First-principles data

Calculations on the (110) surface of TiIr2In (space group P4/mmm) (10.5 Å film) with optB86b-vdW yield a near-Fermi-level density of states (DOS, window half-width ≈ 0.2 eV) of 0.592 states/eV per atom.